Simulation summary

According to PET-OMat-S (machine-learned potential), La_Pt (q = 0) (site 2 of 3) in La2Pt4Zn3Al in P-4m2, tetragonal (30-atom supercell, elemental reference states) has a formation energy of 1.9 eV.
At the DFT-PBEsol level, H_i (q = 0) in CaLa2Se4 in P2/m, monoclinic (28-atom supercell, elemental reference states) shows a formation energy of 0.9 eV.
According to PET-OMAD-S (machine-learned potential), V_Zr (q = 0) (6-fold site) in Zr10AlSnSb4 in C2, monoclinic (32-atom supercell, elemental reference states) has a formation energy of 1.9 eV.
According to DFT-HSE06, a neutral P vacancy (site 2 of 2) in Pd2P in P31m (27-atom cell, P-rich) (remark: doubtful: it includes the strain energy of another functional's geometry) has a formation energy of -0.5 eV.